We ran DFT-r2SCAN on orthorhombic Al3PAs2 (Imm2, No. 44) (under 4 GPa) and found that its a is 3.908 Å, its lattice constant b is 11.72 Å, its lattice parameter c is 5.520 Å, its calculated density is 3.439 g/cm³, its mean distance to the closest neighbouring atom is 2.366 Å and its shortest Al nearest-neighbour distance is 2.339 Å.
We ran DFT-PBEsol on orthorhombic ZrTiNbN3 (Imm2, No. 44) and found that its a is 3.090 Å, its lattice constant b is 4.393 Å, its lattice parameter c is 9.334 Å, its calculated density is 7.183 g/cm³ and its mean distance to the closest neighbouring atom is 2.156 Å.